Simulation summary

| Formula | Symmetry | Method | Result |
|---|---|---|---|
| orthorhombic Al9Ag4La11 | Cmmm, orthorhombic | r2SCAN | maximum ρλ over the transport axes 59.8 ×10⁻¹⁶ Ω m² |
| V2Ni8Ge | C2/m | r2SCAN | maximum ρλ over the transport axes 20.2 ×10⁻¹⁶ Ω m² |
| rhombohedral La2CaN | R-3m, rhombohedral | r2SCAN+rVV10 | maximum ρλ over the transport axes 72.2 ×10⁻¹⁶ Ω m² |
| RbFeCrTe3 | P21/m | r2SCAN+rVV10 | maximum ρλ over the transport axes 808 ×10⁻¹⁶ Ω m²; transport spin polarization Pt 34 % |
| orthorhombic Ga2ScCa | Amm2, orthorhombic | r2SCAN | maximum ρλ over the transport axes 101 ×10⁻¹⁶ Ω m² |
| Ta2NiPd6 | Fmmm | r2SCAN | maximum ρλ over the transport axes 21.9 ×10⁻¹⁶ Ω m² |
| Nb2Ru5GaB2 | P4/mbm | r2SCAN | maximum ρλ over the transport axes 39.6 ×10⁻¹⁶ Ω m² |
| monoclinic Zn22Mn3 | C2/m, monoclinic | r2SCAN | maximum ρλ over the transport axes 33.8 ×10⁻¹⁶ Ω m²; transport spin polarization Pt 15 % |
| HfCoAs | Pnma | r2SCAN | maximum ρλ over the transport axes 260 ×10⁻¹⁶ Ω m² |
| orthorhombic Zn3Pd13 | Amm2, orthorhombic | r2SCAN | maximum ρλ over the transport axes 11.8 ×10⁻¹⁶ Ω m² |
| monoclinic Ga3Pd2Sc2 | C2/m, monoclinic | r2SCAN | maximum ρλ over the transport axes 27.0 ×10⁻¹⁶ Ω m² |
| monoclinic IrPt2S6 | C2/m, monoclinic | r2SCAN+rVV10 | maximum ρλ over the transport axes 76.9 ×10⁻¹⁶ Ω m² |
| tetragonal GaIn3Au4Sr2 | P-4m2, tetragonal | r2SCAN | maximum ρλ over the transport axes 36.5 ×10⁻¹⁶ Ω m² |
| monoclinic In2Au2Ag7 | C2/m, monoclinic | r2SCAN | maximum ρλ over the transport axes 13.3 ×10⁻¹⁶ Ω m² |
| Fe4Ni7Rh | P-1 | r2SCAN | maximum ρλ over the transport axes 13.3 ×10⁻¹⁶ Ω m²; transport spin polarization Pt 82 % |
| tetragonal SnRhBaGe | P4/nmm, tetragonal | r2SCAN | maximum ρλ over the transport axes 76.2 ×10⁻¹⁶ Ω m² |
| Ba4Rh3Cu | Pmm2 | r2SCAN | maximum ρλ over the transport axes 172 ×10⁻¹⁶ Ω m²; transport spin polarization Pt -2 % |
| orthorhombic IrCr2B2 | Immm, orthorhombic | r2SCAN | maximum ρλ over the transport axes 20.7 ×10⁻¹⁶ Ω m² |
| orthorhombic CuZr2Sc | Immm, orthorhombic | r2SCAN | maximum ρλ over the transport axes 18.3 ×10⁻¹⁶ Ω m² |
| orthorhombic Y3La | Cmcm, orthorhombic | r2SCAN | maximum ρλ over the transport axes 36.3 ×10⁻¹⁶ Ω m²; transport spin polarization Pt -21 % |
| Pd3Cu13 | Amm2 | r2SCAN | maximum ρλ over the transport axes 10.7 ×10⁻¹⁶ Ω m² |
| tetragonal Al5RuNi4 | P4/mmm, tetragonal | r2SCAN | maximum ρλ over the transport axes 15.8 ×10⁻¹⁶ Ω m² |
| trigonal In2CaGe2 | P-3m1, trigonal | r2SCAN | maximum ρλ over the transport axes 137 ×10⁻¹⁶ Ω m² |
| monoclinic Pd5Se4 | P21/c, monoclinic | r2SCAN | maximum ρλ over the transport axes 30.2 ×10⁻¹⁶ Ω m² |